Computed values

* GaN, Li$_{Ga}$-Sn$_{Ga}$ associate, charge -1, Cs symmetry, local vibrational mode: the 3rd highest of 9, mostly of atoms other than the defect's Li: PBEsol at r2SCAN's lattice (remark: may lie within the host's longitudinal optical band) harm. freq. 730 cm-1
* F-43m BAs with [C_B] = 2.3×10²¹ cm⁻³ (6.25% of B sites), regularly spaced neutral dopants, constrained to the pristine r2SCAN cell, no SO coupling: TASK on r2SCAN geometries (remark: not checked against measurements) VBM energy of the doped crystal relative to the pristine VBM, after alignment at the host cores -0.140 eV, spectral weight P$_{Km}$(k) of the valence band edge state 98 %, projection of the VBM state onto C 3.0 %, conduction-band shift ΔE$_{c}$ relative to the undoped crystal, aligned at the host cores -0.265 eV, remaining spectral weight at the bottom of the conduction band 84 %, fraction of the conduction band edge state on carbon 10 %
* the reaction WBr5(g) + 5/4 SiH4(g) → W(s) + 5/4 SiBr4(g) + 5/2 H2(g): r2SCAN+rVV10//rev-vdW-DF2 (remark: this method missed its lab check, putting depositions too far uphill) ΔE$_{rxn}$ (electronic) -2.92 eV, ΔG at 200 °C with each gas at 1 bar -3.64 eV, ΔG at 300 °C with each gas at 1 bar -3.77 eV, ΔG at 400 °C with each gas at 1 bar -3.91 eV
* splitting of surface-bound SiHCl$_{3}$ into adsorbed SiCl$_{3}$ and one hydrogen adatom on the silicon-terminated (110) face of Mo$_{3}$Si precovered with 8.9 carbon atoms per square nanometer, supercell area of 1.35 nm²: harmonic transition-state theory on optB88-vdW//rev-vdW-DF2 (remark: the same calculation in rev-vdW-DF2 missed its lab check on clean surfaces' barriers; the surface itself rearranges; may include a further rebuilding of the surface; any barrier to entering the layer is left out) log10 of the probability of reaction per impinging gas molecule at 300 °C, provided the layer does not block it -3.9